DFT results

Calculations on dravite (NaMg₃Al₆Si₆O₁₈(BO₃)₃(OH)₄) with r2SCAN (remark: signs depend on the cell's orientation) yield an EO coefficient r33 of -1.03 pm/V, an EO coefficient r22 of -0.25 pm/V, an EO coefficient r13 of -0.25 pm/V and an EO coefficient r51 of 0.08 pm/V.
Calculations on Mo₃Se₂S₄ in P3m1 with r2SCAN and r2SCAN+rVV10 (remark: signs depend on the cell's orientation) yield an EO coefficient r33 of 1.21 pm/V, an EO coefficient r51 of -0.23 pm/V, an EO coefficient r13 of -0.07 pm/V and an EO coefficient r22 of -0.01 pm/V.
With r2SCAN, we obtain for Ba₂Zn₂O₂TeSe in P3m1 (remark: signs depend on the cell's orientation) an EO coefficient r33 of -3.17 pm/V, an EO coefficient r51 of -0.29 pm/V, an EO coefficient r13 of -0.24 pm/V and an EO coefficient r22 of 0.16 pm/V.
With r2SCAN, we obtain for Fe₂AsP₃ in Pm (remark: signs depend on the cell's orientation) an EO coefficient r11 of -1.35 pm/V, an EO coefficient r21 of -0.65 pm/V, an EO coefficient r31 of -0.58 pm/V, an EO coefficient r13 of -0.56 pm/V, an EO coefficient r33 of -0.35 pm/V and an EO coefficient r62 of -0.35 pm/V.
With r2SCAN, we obtain for Cu₂InAlSe₃S in P1 (remark: signs depend on the cell's orientation) an EO coefficient r52 of -1.86 pm/V, an EO coefficient r63 of -1.80 pm/V, an EO coefficient r41 of -1.79 pm/V, an EO coefficient r23 of 1.56 pm/V, an EO coefficient r42 of 1.52 pm/V and an EO coefficient r51 of -1.08 pm/V.
With r2SCAN, we obtain for RbZnBe₃F₉ in P6̄c2 (remark: signs depend on the cell's orientation) an EO coefficient r22 of -0.45 pm/V.
With r2SCAN, we obtain for Cu₃VTe₂Se₂ in Cmm2 (remark: signs depend on the cell's orientation) an EO coefficient r51 of -1.00 pm/V, an EO coefficient r33 of 0.58 pm/V, an EO coefficient r13 of -0.30 pm/V, an EO coefficient r42 of -0.28 pm/V and an EO coefficient r23 of -0.03 pm/V.
Calculations on RbSr(CO3)F in P-6m2 with r2SCAN (remark: signs depend on the cell's orientation) yield an EO coefficient r22 of -3.26 pm/V.